First-principles data

Crystal; Symmetry; System; Functional; Remark; Result
initially clean m-WO3(001) after O → 2 Cl exchange at 5.5 O sites per nm²; -; reaction O(surface) + 2 HCl(g) → 2 Cl(surface) + H2O(g), 1.08 nm² cell; r²SCAN+rVV10; "not checked against measurements; a rebuilt layer, which a real surface needn't reach"; "average reaction energy from zero to this coverage -0.14 eV; coverage-averaged reaction energy, 3.7 nm⁻² → this coverage 1.06 eV"
product complex of the gas-phase protolysis NiCp(NO) + HI → NiI(NO) + CpH; -; singlet; ωB97X-D3(BJ); spin-contaminated; "H–C distance (bond formed in the reaction) 1.10 Å; H-C MBO (bond formed on reaction) 0.91"
a shorted capacitor of polar (Pca21) ZrO2 (001) between W(110) electrodes; -; 8 cation planes thick, bcc W strained to fit the film, abrupt single-domain model, polarization counted from cubic fluorite, with 1/2 O added for each outermost cation at its top interface, polarized toward the top interface, planes counted from the interface that the polarization points away from; r²SCAN+rVV10; not checked against measurements; "cation ⟨q_Bader⟩ in cation layer 1 2.45 e; cation ⟨q_Bader⟩ in cation layer 2 2.68 e; cation ⟨q_Bader⟩ in cation layer 3 2.68 e; cation ⟨q_Bader⟩ in cation layer 4 2.68 e; cation ⟨q_Bader⟩ in cation layer 5 2.68 e; cation ⟨q_Bader⟩ in cation layer 6 2.68 e"
monoclinic HfO2(-111) fluorinated to 18.3 F atoms/nm²; -; "surface F atom (bonded to 2 Hf; 3.1 Å below the adsorbate-free surface's top heavy atom) beside intact adsorbed AlCl3, coverage 0.76 per nm²"; r²SCAN+rVV10; "the surface is metastable, as it has a lower form; a bond of the surface opens"; "d_min(F–Hf) 2.06 Å; maximum F–Hf bond length 2.08 Å"
hydroxylated (111) surface of bixbyite-type Y2O3 with a bridging OH coverage of 3.1 nm⁻²; -; "S atom (in C2H5S; bonded to C, and to 2 Y of the surface) of reacted EtSH (split into C2H5S (on Y) and H (on O)), coverage 0.52 per nm²"; HSE06 ΔSCF on r²SCAN+rVV10 geometries; "not checked against measurements; other products may be lower"; S 2p3/2 core-level shift relative to S bonded to H and C in gas-phase ethanethiol -3.89 eV
wurtzite aluminum nitride; -; Ge(Al)–Li(Al), charge 0, spin 1/2, about Cs symmetry, nucleus: Ge with 4 N at 1.82 to 1.89 Å, part of the defect, 4.93 Å from the atom with the most spin; r²SCAN on HSE06 geometries; the isotropic part lacks core polarization; "a_iso(⁷³Ge) -0.13 MHz; ⁷³Ge axial hyperfine parameter b (defined by A∥ = a + 2b) -0.12 MHz"
reaction (CH3)2NNH2* → N(CH3)2* + NH2* on Ru(0001) precovered with 1.9 (MeCp) per nm²; -; 1.59 nm² cell; harmonic transition-state theory on rev-vdW-DF2; "this method missed its lab check on clean surfaces' barriers; any barrier to entering the layer is left out; may be too fast, as any rise to the separated fragments isn't counted"; log₁₀ of the reaction probability per gas-surface collision at 300 °C, without blocking by the layer 0.0
ZrB2 (zirconium diboride); P6/mmm, #191; migration of the Na interstitial; RPBE on r²SCAN geometries; "not checked against measurements; may not be converged with the cell's size"; highest saddle-point energy along the Na diffusion path relative to bulk Na 12.41 eV
indium gallium oxide (amorphous, 2 In per 1 Ga); -; "Ga atom (bonded to 6 O; to 5 O without the defect; 2.58 Å from the defect) at two interstitial H from a split H2 (charge 0; as one H on metal and a hydroxyl; the metals nearest to either H are In at 1.8 Å, Ga at 2.6 Å, In at 2.7 Å, In at 2.7 Å and In at 2.8 Å)"; DFT (r2SCAN); "such values missed their lab check; a learned potential made the glass"; "C_Q(⁷¹Ga) -11.3 MHz; EFG asymmetry parameter η 0.80"
solid Mn(C5H5)(C3H4)(CO)2 (C3H4 has SMILES C=C=C); -; molecular crystal, space group P21/c, 8 formula units per primitive cell; PBE0-D4//rev-vdW-DF2; the same calculation in rev-vdW-DF2 missed its lab check on differences between like compounds; "energy of sublimation in the static-lattice approximation 79.8 kJ mol⁻¹; enthalpy of sublimation at 298 K, estimated as the static sublimation energy minus 2RT 74.9 kJ mol⁻¹; D4 dispersion correction to the static sublimation energy 82.4 kJ mol⁻¹"
wurtzite gallium(III) nitride; P6_3mc, #186; Ge(Ga)–V(N), net spin 1 μB at charge +1 and 0 μB at charge 0; HISS; such values missed their lab check; PL FWHM (0 K, hole capture, initial charge 0) 0.40 eV
Ni(Me-amd)2 adsorbed on Ni/Si-terminated NiSi(111) precovered with 3.9 CH3 per nm²; -; 1.54 nm² cell, Me-amd: N,N'-dimethylacetamidinate; RPBE//rev-vdW-DF2; "the same calculation in rev-vdW-DF2 missed its lab check on clean surfaces; the layer rearranges into a higher form than its reference, and a lower one may exist"; "binding energy to the surface (negative if bound) -0.08 eV; change in E_ads with respect to the pristine surface (positive = less strongly bound) 2.28 eV"
RhCl(CO)2 adsorbed on H-precovered Rh(211) with 11.2 H atoms per nm²; -; 1.07 nm² cell; optB88-vdW//rev-vdW-DF2; "the same calculation in rev-vdW-DF2 missed its lab check on clean surfaces; an adsorbed state may be short-lived; it may split as it lands"; change in E_ads with respect to the pristine surface (positive = less strongly bound) 0.59 eV
theta-aluminum oxide; -; V(Al)-mediated Hf(Al) diffusion, path: the lowest for long-range travel along one line, charge -2; DFT (PBEsol); "a rival form or path lies close; not checked against measurements"; "ΔP_min, lowest principal value of the transition-state elastic dipole tensor less the orientational average of the ground-state one (P > 0 for expansion) -5.3 eV; intermediate principal value of the saddle-point elastic dipole tensor relative to the orientation-averaged ground state (positive = expansive) 0.6 eV; highest principal value of the activation elastic dipole tensor (saddle point minus orientation-averaged ground state, positive for expansion) 4.0 eV"
N(CH3)3 adsorbed on Al-terminated Ni2Al3(10-11); -; -; RPBE//rev-vdW-DF2; the same calculation in rev-vdW-DF2 missed its lab check; "binding energy to the surface (negative if bound) -0.30 eV; reaction energy to form it from the gases CH4, NH3 and H2 2.87 eV"
m-zirconium dioxide; -; Tc(Zr), charge -3, spin 1, about C1 symmetry, nucleus: Tc with 4 O at 1.98 to 2.13 Å and 2 Zr at 2.71 to 2.75 Å, part of the defect and with the most spin; DD-PBE0 on HSE06 geometries; "transition-metal guests' couplings missed their lab check; this charge is never the stable one; the ground state is unsure; the orbital term is left out, and may be large"; "isotropic hyperfine coupling constant a_iso of ⁹⁹Tc -300 MHz; ⁹⁹Tc dipolar hyperfine constant b (A∥ = a + 2b) 66.9 MHz"